Crystal; System; Functional; Remark; Initial-state part of the S 2p shift (relative to the mean line inside the monolayer MoS2 without the defect) [eV]; Final-state (screening) part of the S 2p shift (relative to the mean line inside the monolayer MoS2 without the defect) [eV]
a-HfO2 on monolayer MoS2; "S atom (bonded to 3 Mo at 2.35 to 2.37 Å; 3.1 Å from the defect's centre; 1.5 Å into the monolayer MoS2 from the other interface) at an S vacancy (charge -1; spin moment 1 μB; 1.5 Å into the monolayer MoS2 from the interface) in a stack"; PBEsol ΔSCF on HSE06+D3(BJ) geometries; "atoms' shifts narrowly missed their lab check; one small model of the interface"; -0.63; 0.09